Simulation summary

When NaMoF4 (No. 15) is calculated with r²SCAN, from the elastic constants, the polycrystalline longitudinal sound velocity is 4.24 km/s, the S-wave velocity VS of the polycrystalline aggregate is 2.41 km/s and the elastic Debye temperature is 332 K.
We ran r²SCAN+rVV10, from the elastic constants on LuCuSe2 (No. 14) and found that its polycrystalline longitudinal sound velocity is 3.98 km/s, its S-wave velocity VS of the polycrystalline aggregate is 2.17 km/s and its elastic Debye temperature is 264 K.
We ran r²SCAN, from the elastic constants on lanthanum magnesium titanate (No. 14) and found that its polycrystalline longitudinal sound velocity is 6.79 km/s, its S-wave velocity VS of the polycrystalline aggregate is 3.87 km/s and its elastic Debye temperature is 555 K.
When SbAs2 (P-3m1) is calculated with r²SCAN, from the elastic constants, the polycrystalline longitudinal sound velocity is 3.19 km/s, the S-wave velocity VS of the polycrystalline aggregate is 1.87 km/s and the elastic Debye temperature is 188 K.
When NaLaAu2Si2 (No. 164) is calculated with PBE, from the elastic constants, the polycrystalline longitudinal sound velocity is 3.24 km/s, the S-wave velocity VS of the polycrystalline aggregate is 1.84 km/s and the elastic Debye temperature is 208 K.
We ran PBE, from the elastic constants on Ta3Re2Ir (No. 164) and found that its polycrystalline longitudinal sound velocity is 4.58 km/s, its S-wave velocity VS of the polycrystalline aggregate is 2.17 km/s and its elastic Debye temperature is 284 K.
We ran r²SCAN, from the elastic constants on CsRh4Zn2P2 (No. 123) and found that its polycrystalline longitudinal sound velocity is 4.24 km/s, its S-wave velocity VS of the polycrystalline aggregate is 2.47 km/s and its elastic Debye temperature is 298 K.
We ran r²SCAN, from the elastic constants on AgAsO3 (No. 148) and found that its polycrystalline longitudinal sound velocity is 5.14 km/s, its S-wave velocity VS of the polycrystalline aggregate is 2.23 km/s and its elastic Debye temperature is 288 K.